First-principles data

We ran r2SCAN on a phosphorus–lanthanum defect pair ($\mathrm{P_{Si}}$–$\mathrm{La_{Hf}}$) in hafnon (HfSiO$_4$) (energetically preferred configuration in each charge state) (remark: one charge would lose its carrier to a band; not checked against measurements) and found that its transition level above valence band (+1/0) is -0.11 eV, its pressure coefficient of the transition level's height above the valence band (+1/0) is 4 meV/GPa and its pressure coefficient of the transition level's depth below the conduction band (+1/0) is 20 meV/GPa. When a carbon–platinum defect pair ($\mathrm{C_{i}}$–$\mathrm{Pt_{Si}}$) in Si (N↑ − N↓ equivalent to 1 μB at q = +1 and 0 μB at q = 0, higher-lying local minimum at q = 0) is calculated with HSE06 (remark: the same atoms are lower as another defect), the transition level above valence band (+1/0) is 0.41 eV and the transition level below conduction band (+1/0) is 0.73 eV. When interstitial N in 1T-HfS2 [P-3m1] is calculated with DD-RSH-CAM (remark: a lower state may be missing; a charge may not be stable; this method missed its lab check), the transition level above valence band (+1/0) is 0.32 eV, the transition level below conduction band (+1/0) is 1.74 eV, the transition level above valence band (0/-1) is 0.49 eV and the transition level below conduction band (0/-1) is 1.57 eV. We ran HSE06 on a tantalum–strontium defect pair ($\mathrm{Ta_{Hf}}$–$\mathrm{Sr_{Hf}}$) in ordered Hf$_{0.5}$Zr$_{0.5}$O$_2$ [Pc, monoclinic] (alloy with ordered site occupancies, energetically preferred defect structure taken separately for each charge) (remark: its two charges lie on unlike sites or axes; not checked against measurements) and found that its transition level above valence band (-1/-2) is 5.04 eV, its pressure coefficient of the transition level's height above the valence band (-1/-2) is 16 meV/GPa and its pressure coefficient of the transition level's depth below the conduction band (-1/-2) is -6 meV/GPa. When tantalum incorporated on the aluminum sublattice ($\mathrm{Ta_{Al}}$) in α-Al$_2$O$_3$ (μ$_{tot}$(q = -1) = 3 μB, μ$_{tot}$(q = -2) = 2 μB) is calculated with DD-r2SCAN, the transition level above valence band (-1/-2) is 9.08 eV and the transition level below conduction band (-1/-2) is 1.07 eV. We ran DD-r2SCAN on a niobium–calcium defect pair ($\mathrm{Nb_{Hf}}$–$\mathrm{Ca_{Hf}}$) in monoclinic HfO$_2$ [P2$_1$/c, monoclinic] (energetically preferred configuration in each charge state) (remark: the pair may not be bound; not checked against measurements) and found that its transition level above valence band (-2/-3) is 5.48 eV, its pressure coefficient of the transition level's height above the valence band (-2/-3) is 38 meV/GPa and its pressure coefficient of the transition level's depth below the conduction band (-2/-3) is -30 meV/GPa. We ran r2SCAN with HSE06 band edges on an iron interstitial defect ($\mathrm{Fe_{i}}$) in ordered AlSb$_{0.125}$As$_{0.875}$ [F-43m, cubic] (ordered phase of the alloy) (remark: a lower state may be missing; less sure for a partly filled d or f shell) and found that its transition level above valence band (+1/0) is 1.24 eV and its transition level below conduction band (+1/0) is 0.41 eV. When a vacancy–carbon defect pair ($\mathrm{V_{O}}$–$\mathrm{C_{O}}$) in quartz (SiO$_2$) [P3$_2$21, trigonal] (μ$_{tot}$(q = 0) = 2 μB, μ$_{tot}$(q = -1) = 1 μB) is calculated with r2SCAN (remark: the spin is unsure; this method missed its lab check), the transition level above valence band (0/-1) is 3.55 eV and the transition level below conduction band (0/-1) is 3.06 eV. When lithium incorporated on the lanthanum sublattice ($\mathrm{Li_{La}}$) in hexagonal La$_2$O$_3$ is calculated with G₀W₀@r2SCAN + r2SCAN relaxation energies (remark: r2SCAN misplaces the host's 4f levels; the host's gap may be too narrow; the carriers probably lie mostly on the host's atoms; not converged with the cell's size; not checked against measurements), the transition level above valence band (0/-2) is 1.37 eV. We ran r2SCAN on an oxygen–boron defect pair ($\mathrm{O_{C}}$–$\mathrm{B_{C}}$) in cubic diamond (C) (energetically preferred configuration in each charge state) (remark: the spin is unsure) and found that its transition level above valence band (0/-1) is 2.83 eV, its pressure coefficient of the transition level's height above the valence band (0/-1) is 11 meV/GPa and its pressure coefficient of the transition level's depth below the conduction band (0/-1) is -5 meV/GPa. When phosphorus incorporated on the oxygen sublattice ($\mathrm{P_{O}}$) in β-Ga$_2$O$_3$ [C2/m, monoclinic] (O site with 3 Ga ligands, mean bond length 1.91 Å, net spin moment 1 μB when the charge is 0 and 0 μB when it is -1) is calculated with DD-r2SCAN (remark: one charge is never the lowest (negative U)), the transition level above valence band (0/-1) is 3.58 eV and the transition level below conduction band (0/-1) is 1.96 eV. We ran HISS on a hydrogen–iron defect pair ($\mathrm{H_{i}}$–$\mathrm{Fe_{Ga}}$) in GaN (N↑ − N↓ equivalent to 5 μB at q = +1 and 4 μB at q = 0, higher-lying local minimum at q = 0) (remark: this method missed its lab check) and found that its transition level above valence band (+1/0) is 1.60 eV and its transition level below conduction band (+1/0) is 2.46 eV. We ran HSE06 on r2SCAN geometries on interstitial Ni in amorphous SiOCN containing 11% H (ground-state site in each structural model, averaged over models) (remark: not checked against measurements; the glass is a bond-switching model; this method may prefer other sites) and found that its transition level above valence band (0/-1) is 4.16 eV. When a vacancy–germanium defect pair ($\mathrm{V_{C}}$–$\mathrm{Ge_{Si}}$) in 4H-SiC (Si on h and C on k, m = 0 μB at charge 0, m = 1 μB at charge -1, q = -1 in a metastable configuration) is calculated with DD-r2SCAN, the transition level above valence band (0/-1) is 2.76 eV and the transition level below conduction band (0/-1) is 0.75 eV. We ran DD-r2SCAN on a nitrogen–nitrogen defect pair ($\mathrm{N_{O}}$–$\mathrm{N_{O}}$) in bixbyite Sc$_2$O$_3$ (energetically preferred configuration in each charge state) (remark: not checked against measurements) and found that its transition level above valence band (+2/+1) is 3.29 eV, its pressure coefficient of the transition level's height above the valence band (+2/+1) is -22 meV/GPa and its pressure coefficient of the transition level's depth below the conduction band (+2/+1) is 30 meV/GPa. When a molybdenum interstitial defect ($\mathrm{Mo_{i}}$) in ordered Ga$_{0.875}$Al$_{0.125}$As [F-43m, cubic] (ordered phase of the alloy) is calculated with G₀W₀@r2SCAN + r2SCAN relaxation energies (remark: a lower state may be missing; spin-orbit coupling matters here, and is left out; less sure for a partly filled d or f shell; not converged with the cell's size; not checked against measurements), the transition level above valence band (+1/0) is 0.82 eV. When an Mo atom inserted into amorphous TiSi$_2$O$_6$ (ground-state site in each structural model, averaged over models) is calculated with r2SCAN (remark: not checked against measurements; a learned potential made the glass; charge or spin leaves the guest in some cells; an electronic state is unsure), the transition level above valence band (+1/0) is 3.13 eV. We ran DD-RSH-CAM on Bi on Mg's site in Mg3CdTe4 [P-43m] (an ordered alloy) (remark: spin-orbit coupling matters here, and is left out; a charge may not be stable) and found that its transition level above valence band (+2/+1) is 0.25 eV and its transition level below conduction band (+2/+1) is 3.11 eV. When Er on Al's site in ScAl7N8 [Cm] (an ordered alloy, on the 2a site with 4 N neighbours at a mean 1.91 Å) is calculated with DD-RSH-CAM (remark: a charge may not be stable; 4f levels left out), the transition level above valence band (0/-1) is 5.97 eV and the transition level below conduction band (0/-1) is 0.03 eV. We ran DD-RSH-CAM on gold incorporated on the germanium sublattice ($\mathrm{Au_{Ge}}$) in alpha-quartz GeO$_2$ [P3$_1$21, trigonal] (remark: spin-orbit coupling matters here, and is left out; less sure for a partly filled d or f shell; the host's gap may be too wide) and found that its transition level above valence band (0/-1) is 3.88 eV, its transition level below conduction band (0/-1) is 4.49 eV, its transition level above valence band (-1/-2) is 6.63 eV, its transition level below conduction band (-1/-2) is 1.74 eV, its transition level above valence band (-2/-3) is 7.27 eV and its transition level below conduction band (-2/-3) is 1.11 eV. We ran HSE06 on phosphorus incorporated on the oxygen sublattice ($\mathrm{P_{O}}$) in zircon-type ZrSiO$_4$ (remark: the host's gap may be too narrow; not checked against measurements) and found that its transition level above valence band (+5/+3) is 2.66 eV, its transition level below conduction band (+5/+3) is 3.79 eV, its transition level above valence band (+3/+1) is 2.86 eV, its transition level below conduction band (+3/+1) is 3.59 eV, its transition level above valence band (+1/0) is 3.51 eV and its transition level below conduction band (+1/0) is 2.95 eV. When F on O's site next to Nb on Zr's site in monoclinic ZrO2 [P21/c] (in its lowest form at each charge) is calculated with HSE06 (remark: not checked against measurements), the transition level above valence band (+1/0) is 4.13 eV, the pressure coefficient of the transition level's height above the valence band (+1/0) is 17 meV/GPa and the pressure coefficient of the transition level's depth below the conduction band (+1/0) is -21 meV/GPa. We ran HSE06 on niobium incorporated on the indium sublattice ($\mathrm{Nb_{In}}$) in ordered In$_{0.5}$Al$_{0.5}$P [P-4m2, tetragonal] (remark: less sure for a partly filled d or f shell; a charge may not be stable) and found that its transition level above valence band (+2/+1) is 0.11 eV, its transition level below conduction band (+2/+1) is 2.15 eV, its transition level above valence band (0/-1) is 2.16 eV and its transition level below conduction band (0/-1) is 0.10 eV. When silicon incorporated on the magnesium sublattice ($\mathrm{Si_{Mg}}$) in ordered Mg$_{0.5}$Zn$_{0.5}$Se [P-4m2, tetragonal] (ordered phase of the alloy) is calculated with DD-RSH-CAM, the transition level above valence band (+2/0) is 2.51 eV and the transition level below conduction band (+2/0) is 1.24 eV. When potassium incorporated on the molybdenum sublattice ($\mathrm{K_{Mo}}$) in 3R-MoS$_2$ [R3m, rhombohedral] is calculated with r2SCAN+rVV10 with HSE06 band edges (remark: a charge may not be stable; an unsure finite-size correction), the transition level above valence band (-2/-3) is 1.31 eV and the transition level below conduction band (-2/-3) is 0.11 eV. We ran PBEsol on r2SCAN geometries on an Zn atom inserted into amorphous HfO$_2$ (ground-state site in each structural model, averaged over models) (remark: not checked against measurements; a learned potential made the glass; charge or spin leaves the guest in some cells; a charge between them is left out, as it didn't stay on the guest) and found that its transition level above valence band (+2/0) is 2.86 eV. When erbium incorporated on the tungsten sublattice ($\mathrm{Er_{W}}$) in WO$_3$ [P2$_1$/c, monoclinic] is calculated with r2SCAN with HSE06 band edges (remark: the host's gap is unsure; the carriers probably lie mostly on the host's atoms; 4f levels left out), the transition level above valence band (+1/0) is 0.98 eV and the transition level below conduction band (+1/0) is 2.12 eV. When Ba on Al's site in InAl3As4 [P-43m] (an ordered alloy) is calculated with DD-RSH-CAM (remark: a charge may not be stable; this method missed its lab check), the transition level above valence band (+2/+1) is 0.03 eV and the transition level below conduction band (+2/+1) is 2.23 eV. When palladium incorporated on the tin sublattice ($\mathrm{Pd_{Sn}}$) in tetragonal rutile SnO$_2$ (energetically preferred configuration in each charge state) is calculated with DD-r2SCAN (remark: not checked against measurements), the transition level above valence band (0/-1) is 3.34 eV, the pressure coefficient of the transition level's height above the valence band (0/-1) is 29 meV/GPa and the pressure coefficient of the transition level's depth below the conduction band (0/-1) is 25 meV/GPa. We ran DD-r2SCAN on a vacancy–beryllium defect pair ($\mathrm{V_{As}}$–$\mathrm{Be_{Ga}}$) in GaAs (μ$_{tot}$(q = +2) = 0 μB, μ$_{tot}$(q = +1) = 1 μB) (remark: one charge is never the lowest (negative U)) and found that its transition level above valence band (+2/+1) is 0.47 eV and its transition level below conduction band (+2/+1) is 0.88 eV. We ran HSE06 on a vacancy–carbon defect pair ($\mathrm{V_{O}}$–$\mathrm{C_{N}}$) in sinoite (Si$_2$N$_2$O) (energetically preferred configuration in each charge state) (remark: not checked against measurements) and found that its transition level above valence band (+1/0) is 1.93 eV, its pressure coefficient of the transition level's height above the valence band (+1/0) is -85 meV/GPa and its pressure coefficient of the transition level's depth below the conduction band (+1/0) is 142 meV/GPa. We ran r2SCAN with HSE06 band edges on rhodium incorporated on the barium sublattice ($\mathrm{Rh_{Ba}}$) in tetragonal perovskite TiBaO$_3$ (remark: the perfect host is probably unstable at 0 K; less sure for a partly filled d or f shell; the host's gap is unsure) and found that its transition level above valence band (0/-1) is 2.46 eV and its transition level below conduction band (0/-1) is 0.85 eV.